DFT results

crystal, symmetry, case, functional, remark, defect formation energy [eV]
ordered InTe₀.₅Se₀.₅, Pmn2₁, "neutral Se on the Te site (site 1 of 2), 32-atom cell, from the pure elements", rev-vdW-DF2, -, -0.36
Pd₅TlAs, P4/mmm, "neutral vacant Tl site, 28-atom cell, from the pure elements", r²SCAN, -, 2.44
tetragonal germania, -, "neutral vacant Ge site, 24-atom cell, Ge-rich", PBE, -, 10.87
SrZn₂Sb₂, P-3m1, "neutral vacant Sr site, 30-atom cell, from the pure elements", PBEsol, -, 3.31
ordered Ge₀.₂₅Si₀.₇₅O₂, Cmmm, "neutral Ge on the Si site (site 1 of 2), 48-atom cell, from the pure elements", PBE, -, 3.18
WSTe, P-6m2, "neutral W vacancy (next to 6 S), 36-atom cell, from the pure elements", r²SCAN+rVV10, -, 5.08
wurtzite boron phosphide, -, "neutral P on the B site, 36-atom cell, P-rich", PBE, -, 2.95
Sc₃GaC, Pm-3m, "neutral vacant Ga site, 35-atom cell, from the pure elements", PBE, -, 3.66
Ga₃N₂P, P3m1, "neutral Ga on the N site (site 3 of 4), 36-atom cell, from the pure elements", PBE, doubtful: it includes the strain energy of another functional's geometry, 4.31
nickel disilicide, I4/mcm, "neutral vacant Si site, under +0.8% of biaxial strain in the (001) plane, 24-atom cell, Si-rich", PBEsol, -, 0.57
TaW₃Si₈, Pmmm, "neutral vacant W site (site 1 of 2), 24-atom cell, from the pure elements", LDA, doubtful: it includes the strain energy of another functional's geometry, 4.14
VSeS, P-6m2, "neutral vacant S site (site 1 of 2), 36-atom cell, from the pure elements", MACE-MPA-0 (machine-learned potential), doubtful: it includes the strain energy of another functional's geometry, 1.35